{"formula": "PdNiSi4", "sg": "R-3m", "case": "(11-20) surface plane, 7.9 Å film", "xc": "PBEsol", "work function [eV]": 4.71}